Calculated properties

a-InGaZnO4 at a low density of 4.75 g/cm³, O atom (bonded to 2 In and 1 Zn at 1.91 to 2.10 Å), quenched structure 7, no defects by r2SCAN with semicore states (remark: such values missed their lab check; a learned potential made the glass) → oxygen-17 quadrupolar coupling C_Q 4.72 MHz